Calculated properties

Compound & Space group & Method & Result \\
\hline
Cl$_7$MnRb$_3$ & P4/mbm & r2SCAN+U+rVV10 & electron band mass 3.30 m_e \\
Al$_2$Pd$_5$Pu & I4/mmm & r²SCAN & modulus of the Pu atomic spin moment with SO coupling 4.51 μB \\
BaCuIrSr & R3m & r2SCAN+rVV10 & mean Bader atomic volume of barium 39.6 Å^3; mean Bader atomic volume of strontium 38.2 Å^3; mean Bader atomic volume of iridium 32.2 Å^3; mean Bader atomic volume of copper 19.1 Å^3 \\
Br$_2$GeSr$_4$Te & P2/m & r2SCAN+rVV10 & occupation n_5p per Te atom 5.4; band center ε_5p − E$_{VBM}$ of occupied Te states -3.42 eV; occupation n_4p per Br atom 5.7; band center ε_4p − E$_{VBM}$ of occupied Br states -5.72 eV \\
Pd$_2$RhTe$_4$ & C2/m & r²SCAN & (ρλ)_max (worst transport axis) 27.2 ×10⁻¹⁶ Ω m² \\
Rh$_2$Sn$_3$ & P6$_3$/mmc & r²SCAN & bare conduction-electron plasma energy E$_p$ 5.33 eV; lowest principal unscreened plasma frequency 3.87 eV; energy of the lowest plasmon mode 14.92 eV; solar absorptance of an opaque sample 42 %; visible light transmittance of a 10 nm film 28 %; width of the hyperbolic region 0.00 eV \\
PbP2O6 & P21/c & r²SCAN & m*$_{DOS}$ (electrons) 1.6 m_e; effective DOS N$_c$ (T = 300 K) 4.9e+19 cm⁻³; energy distance from the lowest conduction band to the next 0.00 eV; effective hole mass 9.9 m_e; valence band DOS mass 10 m_e; effective density of states for holes at T = 300 K 8.5e+20 cm⁻³ \\
La3ZnN & Pm-3m & r2SCAN+rVV10 & ratio of absorption cross-section to particle volume for a small sphere suspended in water at wavelengths of 400 to 700 nm 28 μm²/μm³; ratio of absorption cross-section to particle volume for a small sphere suspended in water at wavelengths of 700 to 1350 nm 6.8 μm²/μm³ \\
C22H34I6N2Pd2 & P-1 & r2SCAN+rVV10 & calculated minimum direct band gap with spin-orbit coupling 1.40 eV \\
C$_6$H$_{11}$Cl$_5$OZr & P$\bar{1}$ & HSE & calculated band gap 4.74 eV \\
As$_2$Ga$_5$PS$_3$ & Pmm2 & r²SCAN & occupation n_4s per Ga atom 1.0; band center ε_4s − E$_{VBM}$ of occupied Ga states -7.28 eV; occupation n_4p per Ga atom 1.8; occupation n_4s per As atom 1.4; band center ε_4s − E$_{VBM}$ of occupied As states -10.86 eV; occupation n_4p per As atom 3.7 \\
La3Al5S12 & Ia-3d & r²SCAN & second-order elastic constant C$_{11}$ 124 GPa; second-order elastic constant C$_{12}$ 57.6 GPa; second-order elastic constant C$_{44}$ 41.6 GPa \\
CaHfK$_2$Se$_4$ & P2/m & HSE & calculated band gap 1.70 eV \\
La2PdZn3 & Pmm2 & r²SCAN & EFG tensor eigenvalue V$_{zz}$ for Pd 14.0 ×10²¹ V/m²; EFG asymmetry parameter η at the Pd site 0.23; magnitude of C$_Q$(Pd) 224 MHz; highest NQR transition frequency for Pd 66.4 MHz \\
IrPdZn$_6$ & Pmm2 & r²SCAN & cell volume per atom 13.8 Å^3/atom \\
Al$_2$GaV$_5$ & I4/mmm & r²SCAN & occupation n_3d per V atom 4.0; V 3d-band center vs. E$_F$ (occupied states) -1.60 eV; occupation n_4s per Ga atom 1.2; Ga 4s-band center vs. E$_F$ (occupied states) -7.31 eV; occupation n_4p per Ga atom 2.7; Ga 4p-band center vs. E$_F$ (occupied states) -2.98 eV \\
Bi$_2$MgNiO$_6$ & P2$_1$/c & r2SCAN+U & density 8.41 g/cm3 \\
Ce$_2$Ge$_2$LaPd$_4$Si$_2$ & Immm & r²SCAN & nearest-neighbour Pd–Si distance 2.40 Å; nearest-neighbour Pd–Ge distance 2.51 Å; nearest-neighbour Ce–Ge distance 3.19 Å; nearest-neighbour La–Ge distance 3.27 Å \\
AuGa$_6$Ru$_5$ & Immm & r²SCAN & ε$_2$ at 3 eV excluding the intraband (Drude) term 13; ε$_2$ at 5 eV excluding the intraband (Drude) term 7.6 \\
IrNi$_2$Se$_4$ & Imma & r²SCAN & occupation n_3d per Ni atom 8.7; Ni 3d-band center vs. E$_F$ (occupied states) -2.21 eV; occupation n_5d per Ir atom 7.7; Ir 5d-band center vs. E$_F$ (occupied states) -3.06 eV; occupation n_4p per Se atom 4.4; Se 4p-band center vs. E$_F$ (occupied states) -4.17 eV \\
AlGa$_4$Ni$_3$Y$_2$ & P$\bar{4}$m2 & r²SCAN & average net Bader charge per Y atom 1.72 e; average net Bader charge per Ni atom -0.80 e; average net Bader charge per Ga atom -0.60 e; average net Bader charge per Al atom 1.35 e \\
Pt$_9$WZn$_2$ & P4/mmm & r²SCAN & average net Bader charge per W atom 1.46 e; average net Bader charge per Pt atom -0.33 e; average net Bader charge per Zn atom 0.77 e \\
AuSnTe4 & P2/m & r2SCAN+rVV10 & (ρλ)_max (worst transport axis) 65.2 ×10⁻¹⁶ Ω m² \\
gibbsite AlH$_3$O$_3$ & - & r2SCAN+rVV10 shifted to the HSE06 gap & absorption threshold for vertical transitions at α = 1 μm⁻¹ 7.33 eV; calculated excess of the optical onset over the energy gap 0.13 eV; absorption threshold for vertical transitions at α = 10 μm⁻¹ 8.08 eV; direct-transition absorption coefficient α(589 nm) 0.00 per μm; photovoltaic efficiency limit of a 0.5 μm film from direct optical transitions 0.0 % \\
InMoO$_6$Ti & P4$_2$nm & r2SCAN+U & net spin moment 0.00 μ_B/atom \\
Au$_5$Cr & Cm & r²SCAN & (ρλ)_max (worst transport axis) 15.7 ×10⁻¹⁶ Ω m² \\
C8H16LiNO & P-1 & r2SCAN+rVV10 & nearest-neighbour C–H distance 1.09 Å; d$_{NN}$(C–C) 1.36 Å; nearest-neighbour C–O distance 1.43 Å; nearest-neighbour C–N distance 1.46 Å; nearest-neighbour Li–O distance 1.95 Å \\
Ba$_2$GaPt$_6$Sn & C2/m & r²SCAN & real relative permittivity (n² − k²) at 633 nm 2.6; ε$_2$ at 633 nm 20 \\
Au$_6$MnPt$_2$ & C2/m & r²SCAN & modulus of the Mn atomic spin moment with SO coupling 4.25 μB \\
Ba2Pt3SbO12 & R-3m & r²SCAN & mean atomic spin moment of platinum including its induced spin density 1 μB \\
NbRuSi & Pnma & r²SCAN & ratio of absorption cross-section to particle volume for a small sphere suspended in water at wavelengths of 400 to 700 nm 11 μm²/μm³; ratio of absorption cross-section to particle volume for a small sphere suspended in water at wavelengths of 700 to 1350 nm 3.8 μm²/μm³ \\
NY$_3$Zn & Pnma & r²SCAN & CIE L* 72; redness (a*) 1; b* (CIELAB color) -1; chroma C* 1 \\